Crystal & Symmetry & System & Functional & ρλ figure of merit for c-axis transport [10⁻¹⁶ Ω m²] \\
\hline
Ag$_4$CaNi & P$\bar{6}$m2, #187 & - & DFT-r2SCAN & 11.87 \\
CaInZn$_2$ & P4/mmm, #123 & - & DFT-r2SCAN & 7.101 \\
TaB2 & I41/amd & - & DFT-r2SCAN & 6.684 \\
SbYZr & P4/nmm, #129 & - & DFT-r2SCAN & 43.05 \\
B$_2$Ni$_2$Ta & I4/mmm, #139 & - & DFT-r2SCAN & 5.837 \\
La3Sb2Te & P-3m1 & - & DFT-r2SCAN & 31.32 \\
C$_3$VZr$_2$ & I4/mmm, #139 & on the lattice of Zr2TiC3 & DFT-PBEsol & 11.93 \\
AlB$_2$ & P6/mmm, #191 & - & r2SCAN+D3(BJ)-ATM & 6.826 \\
MoPd$_4$ & R$\bar{3}$m, #166 & on the lattice of Ta4Mo & DFT-r2SCAN & 24.59 \\
AlBaGa$_2$Zn$_2$ & P$\bar{3}$m1, #164 & on the lattice of BaMgZn2Ga2 & DFT-PBEsol & 24.81 \\
CaNiZn$_4$ & P$\bar{6}$m2, #187 & on the lattice of CaNiCu4 & DFT-r2SCAN & 8.179 \\
PtSiZn & P4/nmm, #129 & - & DFT-PBEsol & 12.83 \\
ScAu2AgGa2 & P-3m1 & on the lattice of YAu2AgGa2 & DFT-r2SCAN & 12.24 \\
AgCu$_2$Y$_3$ & P4/mmm, #123 & - & DFT-r2SCAN & 14.51 \\
Mg3AuZn2 & P4/mmm & - & DFT-r2SCAN & 10.33 \\
HfTi2In & P4/mmm & - & DFT-r2SCAN & 12.68 \\